We ran r2SCAN+rVV10 on rhombohedral Zr2PSe2 in R-3m, #166 and found that its bulk elastic modulus is 50 GPa.
When triclinic Hg7Cd8TaSe8S8 in P1, #1 is calculated with r2SCAN+rVV10, the bulk elastic modulus is 56 GPa.